DFT-PBEsol run on Cr2TaMoC4 [Pmm2], Pmm2 order with 44% unlike pairs finished: atomic volume = 9.5 Å3/atom
DFT-r2SCAN run on Pb2ZrO2Se2 [I4/mmm, No. 139], +3% uniaxial strain along [110] finished: hole eff. mass (directional harmonic avg.) = 0.292 mₑ, total energy per atom referenced to zero strain = 11.37 meV per atom, uniaxial stress σ (positive in tension) = 5.783 GPa
DFT (LDA) run on In3GaAl2PN5 [Cm, No. 8] finished: DOS within ~0.4 eV of EF = 0.060 states/eV per atom
DFT-HSE06 run on Cs2FeF5 [P4/mmm] finished: maximum local spin moment = 4.230 Bohr magnetons
DFT-PBEsol run on Mg2SiTe4 [I-42m, No. 121] finished: conduction-band effective mass = 0.62 mₑ
DFT-PBEsol run on CsHBr2 [I4/mcm], +1.5% shear strain between [110] and [001] finished: conduction-band effective mass = 0.35 mₑ
DFT-r2SCAN run on TiCoNi2 [P4/mmm, No. 123] finished: net magnetic moment μ = 0.20 μB per atom
r²SCAN-L run on RhCu2 [Cmcm, No. 63], on the lattice of NiCu2 finished: DOS within ~0.2 eV of EF = 0.998 states/eV per atom
mBEEF run on In6P4AsSb [P3m1, No. 156], at 6 GPa finished: atomic volume = 25.4 Å3/atom
DFT-r2SCAN run on Mn3NiS6 [R-3, No. 148] (remark: doubtful) finished: net magnetic moment μ = 0.90 μB per atom
HSE06+D3 run on Ge2H6O2S [Cmcm] finished: computed Eg (direct) = 4.352 eV, hole eff. mass (directional harmonic avg.) = 1.564 mₑ
MACE-MPA-0 (machine-learned potential) run on IrCo2PtAl4 [R-3m, No. 166] finished: bulk elastic modulus = 194 GPa
rev-vdW-DF2 run on C20H16Br4InS8Se8 [P-1, No. 2], at 2 GPa finished: DOS within ~0.4 eV of EF = 0.062 states/eV per atom
TM run on CoPtPd2 [I-4m2, No. 119] finished: net magnetic moment μ = 0.72 μB per atom
DFT-r2SCAN run on PtNi2Ge4 [R-3m], -2.4% biaxial strain in the (0001) plane finished: lattice strain perpendicular to the (0001) planes = 1.533 %
DFT-HSE06 run on CrCuPd6 [P4/mmm, No. 123] (remark: not the ground state) finished: atomic volume = 14.6 Å3/atom
vdW-DF-C09 run on Ir4Mn [C2/m], at 8 GPa finished: net magnetic moment μ = 0.00 μB per atom
vdW-DF3-opt1 run on HfZrB [P2/m, No. 10] finished: computed band gap = 0.00 eV
BLYP run on Ba8InN4 [R-3m, No. 166] finished: formation enthalpy = -0.64 eV per atom
DFT-r2SCAN run on ordered Mg3Pd4Sb0.5As0.5 [P2/m, No. 10] finished: atomic volume = 16.0 Å3/atom
MACE-MPA-0 (machine-learned potential) run on CdHfF6 [R-3] finished: Hill shear modulus = 14.16 GPa, E_VRH = 31.96 GPa, Poisson's ratio (Voigt–Reuss–Hill average) = 0.129, vL (polycrystal) = 2.618 km s⁻¹, polycrystalline transverse sound velocity = 1.709 km s⁻¹, ΘD (elastic) = 215.5 K
r²SCAN+D3(BJ) run on copper(I) telluride (Cu2Te) [Cmcm, No. 63] finished: density ρ = 7.367 g/cm³, mean nearest-neighbor separation = 2.502 Å, unit cell dimension a = 4.079 Å, lattice parameter b = 14.21 Å, cell length c = 3.962 Å, min. NN distance for Cu = 2.436 Å [expt.: Cu2Te (phase not stated): density 7.27 g/cm³]
DFT-PBEsol run on Sr2ScAuO6 [Fm-3m, No. 225], at 3 GPa (remark: doubtful) finished: conduction-band effective mass = 0.51 mₑ
RPA@r²SCAN run on SnSiO3 [R3m] (remark: doubtful: it includes the strain energy of another functional's geometry) finished: formation enthalpy = -1.92 eV per atom
MS-B86bl run on Rb2LiMnH6 [P-3m1, No. 164] finished: formation enthalpy = -0.21 eV per atom
DFT-r2SCAN run on Sc3In3SnSe8 [R-3m, No. 166] finished: unit cell dimension a = 7.868 Å, cell length c = 22.71 Å, density ρ = 5.032 g/cm³, mean nearest-neighbor separation = 2.823 Å, shortest bond length from In to its first coordination sphere = 3.205 Å, d_max from In to its first coordination shell = 3.216 Å
r²SCAN0 run on K3Mg2F7 [I4/mmm, No. 139], -3% biaxial strain in the (001) plane finished: computed Eg (direct) = 10.73 eV
PET-OMat-S+D3(BJ) (machine-learned potential) run on BiN2F5 [Immm, No. 71], +1.5% biaxial strain in the (100) plane finished: total energy per atom referenced to zero strain = 0.388 meV per atom, half-trace of the in-plane stress tensor (compression negative) = 0.208 GPa
HSE12 run on Pt7Ni5 [Pmm2, No. 25], +1% biaxial strain in the (010) plane finished: computed band gap = 0.00 eV
MACE-MPA-0 (machine-learned potential) run on Mg2TiPb [P4/mmm, No. 123], on the lattice of Mg2TiHg finished: Hill shear modulus = 41.75 GPa, E_VRH = 105.1 GPa, c11 = 110.8 GPa, c12 = 60.14 GPa, c13 = 51.44 GPa, c33 = 107.1 GPa
DFT-HSE06 run on Nb2Co4Al3 [P-3m1, No. 164] finished: net magnetic moment μ = 0.76 μB per atom
DFT-r2SCAN run on Mn2Co5Si [Pbam, No. 55] (remark: doubtful: the cells may differ in a second way, such as a distortion that only some of them made, so their differences needn't come from the stated change) finished: DOS within ~0.4 eV of EF = 0.718 states/eV per atom, spin polarisation near the Fermi level = -27.92 %, maximum local spin moment = 3.286 Bohr magnetons